Formula, Space group, Theory, Remark, Formation energy from the elements [eV/atom]
AlAsIn7P7, "Pm, No. 6", revTPSS, doubtful: it includes the strain energy of another functional's geometry, -0.20